Formula  Space group  Functional  Result
KNa2Al3F12  C2/m, #12  r²SCAN  net spin moment 0.00 μ_B/atom
VH (vanadium monohydride)  Cccm, #66  r²SCAN  volume per atom 8.3 Å3/atom
LuMg2B6  P6/mmm  r²SCAN, for the best-conducting or the mean polarisation  energy of the first plasmon for the polarisation of highest conductivity or averaged over polarisations 19.74 eV
PbBI5  I-4, #82  r²SCAN+rVV10  volume per atom 38.5 Å3/atom